DFT results

## RhNi4 (I4/m, #87)
r2SCAN results
density of states within about 0.2 eV of the Fermi level: 1.067 states/eV per atom
spin polarisation near the Fermi level: -73.42 %
largest spin moment on one atom: 0.845 μB

## In2VO5(001) (Cmcm, #63), slab thickness = 15.4 Å
r2SCAN+D3(BJ)-ATM results
ionization potential: 5.31 eV

## CdZn2STe2 (C222, #21), neutral tellurium-on-cadmium antisite defect, supercell size: 24 atoms, reference: pure elements
r2SCAN-L results
remark: doubtful: it includes the strain energy of another functional's geometry
formation energy: 2.24 eV

## TiNbWAl9 (Cm, #8), neutral aluminum vacancy (next to 8 Al, 3 Ti and 1 W), 36 atoms per supercell
LDA results
density of states within about 0.4 eV of the Fermi level: 0.337 states/eV per atom